- polar orthorhombic (Pca21) HfO2 with Al on 3.12% of the cation sites, Gd on 3.12% of the cation sites and compensating vacancies on 1.56% of the O sites, stress-free, one quasi-random Hf30AlGdO63 cell, uniform polarization reversal through the tetragonal structure: DFT-PBEsol (remark: not checked against measurements; the tetragonal structure is distorted) ferroelectric switching barrier 54.2 meV per formula unit, ΔE between final and initial polarization states, E_final − E_initial, with dopants kept on their original sites 7.2 meV per formula unit, c-axis spontaneous polarization, half the polarization change on switching 48.3 μC/cm²
- interstitial H in non-crystalline In-Ga oxide of metal ratio In:Ga = 1:5, charge: 0, H–Ga bond: 2.18 Å, nearest O to H: 2.46 Å: DFT (r2SCAN) (remark: a learned potential made the glass) H Bader charge 0.00 e